Simulation summary

With DFT (r2SCAN), we obtain for monoclinic Nb2GaAl (No. 11) a field gradient Vzz (Ga) of 2.12 ×10²¹ V/m², a field gradient's asymmetry (Ga) of 0.15, a quadrupole coupling size (Ga) of 8.77 MHz, a highest NQR line (Ga) of 4.40 MHz, a field gradient Vzz (Al) of -0.63 ×10²¹ V/m² and a field gradient's asymmetry (Al) of 0.53.

With DFT (r2SCAN), we obtain for monoclinic Ba2Pt6SbP (No. 12) a reflectance (450 nm) of 49 %, a reflectance (550 nm) of 52 %, a reflectance (633 nm) of 53 % and a reflectance (650 nm) of 53 %.